DFT results

When Hf4SSeTe6 (Pm) is calculated with HSE06+D3(BJ), the formation energy from the elements is -1.0 eV atom⁻¹.
We ran r²SCAN on a (100) film of Rh4NiZn (about 13 Å thick (on the ordered crystal's own axes), with Fe for the outermost Ni) and found that its net spin moment is 0.6 Bohr magnetons per atom.
We ran vdW-DF3-opt2 on K<sub>2</sub>AuAgO<sub>4</sub> (Amm2, #38) and found that its electron band mass is 1.05 m_0.
We ran GGA-PBEsol on the (110) surface plane of La<sub>3</sub>Au<sub>2</sub>Si<sub>4</sub> (C2/m, #12) (slab thickness = 7.9 Å) and found that its electron work function is 3.3 eV.
We ran GGA-PBEsol on the (100) surface plane of HfPt<sub>3</sub>Pd<sub>4</sub> (Immm, #71) (slab thickness = 9.8 Å) and found that its E<sub>surf</sub> is 2.2 J/m^2.
When LaLuCu2O5 (Cm) is calculated with PBEsol+DMFT, the max. long-lived d moment (PM state) is 0.391 μ_B, the largest instantaneous d-electron local moment is 0.908 μ_B and the mass enhancement m*/m is 1.865.
We ran LDA on the (001) surface plane of Mo<sub>2</sub>Rh<sub>2</sub>Pt<sub>5</sub> (C2/m, #12) (slab thickness = 15.6 Å) and found that its electron work function is 5.1 eV.
When Cd-site Zn (site 1 of 3) in Cd<sub>6</sub>S<sub>5</sub>Se (P-4m2, #115) (1/12 substitution) is calculated with r²SCAN, the energy of substitution is -0.3 eV.
We ran LDA+U on the (001) surface of Ti2GeO6 (P42/mnm) (17.6 Å film) (remark: doubtful: it includes the strain energy of another functional's geometry) and found that its E<sub>surf</sub> is 2.4 J/m^2.
We ran LDA on Nb2SbO7F (Cmmm) and found that its volume per atom is 12 A^3/atom.
We ran GGA-PBEsol on ZrAgZn<sub>2</sub> (Cmcm, #63) and found that its density of states N(E) averaged over approximately E<sub>F</sub> ± 0.4 eV is 0.509 states/eV per atom.
When the (110) surface plane of Ti<sub>5</sub>Pd (P4/mmm, #123) (slab thickness = 6.1 Å) is calculated with r²SCAN, the average nearest-neighbor distance is 2.703 angstrom, the film thickness (nucleus to nucleus) is 4.074 angstrom and the minimum interatomic distance is 2.639 angstrom.
We ran HSE on the (11-20) surface plane of Rh<sub>2</sub>Sn<sub>3</sub> (P6<sub>3</sub>/mmc, #194) (slab thickness = 6.3 Å) (remark: doubtful: it includes the strain energy of another functional's geometry) and found that its E<sub>surf</sub> is 1.2 J/m^2.
We ran r²SCAN+rVV10 on La6In2CO (Fm-3m) and found that its density of states N(E) averaged over approximately E<sub>F</sub> ± 0.4 eV is 0.508 states/eV per atom.
We ran r²SCAN on Pd2Pt5Au3Ag (Cm) and found that its ρ<sub>calc</sub> is 17.82 g/cm³, its average nearest-neighbor distance is 2.776 angstrom, its lattice parameter along the a axis is 14.54 angstrom, its cell length b is 3.996 angstrom, its c-axis length is 6.222 angstrom and its interaxial angle β in the conventional cell is 103.4 deg.
We ran HSE on the (100) surface plane of Ba<sub>2</sub>Mg<sub>6</sub>In (C2/m, #12) (slab thickness = 10.6 Å) (remark: doubtful: it includes the strain energy of another functional's geometry) and found that its E<sub>surf</sub> is 0.5 J/m^2.
We ran DSH on Cl-site I in AuCl (I4<sub>1</sub>/amd, #141) (25% I-doped) and found that its computed largest spacing between adjacent energy levels near the Fermi level is 4.214 eV and its computed energy gap between occupied and unoccupied states is 4.214 eV.
When neutral interstitial Li in Li<sub>2</sub>MnTeO<sub>6</sub> (C2, #5) (30-atom simulation cell, with respect to the elemental phases) is calculated with r²SCAN+rVV10, the defect formation enthalpy ΔH<sub>f</sub> is -2.5 eV.
When ScPd<sub>4</sub>Au<sub>5</sub> (P-1, #2) is calculated with GGA-PBEsol, the volume per atom is 16 A^3/atom.
We ran r²SCAN on the (11-20) surface plane of ZrNbW<sub>2</sub>N<sub>4</sub> (P-6m2, #187) (slab thickness = 7.3 Å) and found that its density of states N(E) averaged over approximately E<sub>F</sub> ± 0.2 eV is 0.496 states/eV per atom.
When Mg<sub>2</sub>CdZn<sub>3</sub>Te<sub>6</sub> (P1, #1) is calculated with HSE, the computed largest spacing between adjacent energy levels near the Fermi level is 2.300 eV and the computed energy gap between occupied and unoccupied states is 2.300 eV.
We ran HSE on the (010) surface plane of BaPtZn<sub>3</sub> (Cmc2<sub>1</sub>, #36) (slab thickness = 12.0 Å) and found that its density of states N(E) averaged over approximately E<sub>F</sub> ± 0.2 eV is 0.405 states/eV per atom.
We ran LDA on a neutral Pd-on-Pt antisite in Sc2PtPd (Fm-3m) (32-atom cell) and found that its density of states N(E) averaged over approximately E<sub>F</sub> ± 0.4 eV is 0.705 states/eV per atom.
We ran HSE on the (110) surface plane of Y<sub>5</sub>GaAl<sub>4</sub> (P4/mmm, #123) (slab thickness = 10.1 Å) and found that its electron work function is 3.3 eV.
We ran HSE on FePt<sub>4</sub> (I4/m, #87) and found that its density of states N(E) averaged over approximately E<sub>F</sub> ± 0.2 eV is 0.635 states/eV per atom, its spin polarization near the Fermi level is -51.26 % and its maximum site-projected spin moment is 3.735 μ_B.
We ran r²SCAN+D3(BJ) on W-site vanadium (next to 1 S and 5 Se) in TaW<sub>3</sub>S<sub>3</sub>Se<sub>5</sub> (P1, #1) (1/6 substitution) and found that its lattice parameter along the a axis is 3.295 angstrom, its cell length b is 5.704 angstrom, its c-axis length is 13.04 angstrom, its mean dopant–neighbour distance over the 6 closest atoms is 2.464 angstrom and its ΔV<sub>atom</sub>/V<sub>atom</sub> is -0.400 %.
We ran r²SCAN on Ag-site Au in BaCaAg<sub>2</sub>As<sub>2</sub> (P-3m1, #164) (1/8 substitution) and found that its energy of substitution is -0.3 eV.
When the (110) surface plane of RuFeRhGa (F-43m, #216) (slab thickness = 8.4 Å) is calculated with LDA, the computed E<sub>gap</sub> is 0.0 eV.
When a (11-20) thin film of Ru<sub>2</sub>Co<sub>2</sub>NiAl<sub>5</sub> (thickness t ≈ 8 Å (ordered-cell indices), Si substitution at the outermost Al sites) is calculated with r²SCAN, the net spin moment is 0.1 Bohr magnetons per atom.
We ran DD-RSH-CAM on Te-site Bi (4-fold site) in Ca<sub>2</sub>NiTe<sub>4</sub>O<sub>10</sub>Cl<sub>2</sub> (P-1, #2) (1/8 substitution) and found that its computed largest spacing between adjacent energy levels near the Fermi level is 2.749 eV, its computed energy gap between occupied and unoccupied states is 2.749 eV, its total spin moment per cell is 3 μ_B and its maximum site-projected spin moment is 1.839 μ_B.
When Nb-site Ti (site 4 of 4) in TaNbN<sub>2</sub> (P3m1, #156) (25% Ti-doped) is calculated with GGA-PBEsol, the density of states N(E) averaged over approximately E<sub>F</sub> ± 0.4 eV is 0.251 states/eV per atom.
We ran GGA-PBEsol on the (11-20) surface plane of RuNiCu<sub>2</sub> (R3m, #160) (slab thickness = 7.7 Å) and found that its average nearest-neighbor distance is 2.433 angstrom, its film thickness (nucleus to nucleus) is 6.216 angstrom and its minimum interatomic distance is 2.398 angstrom.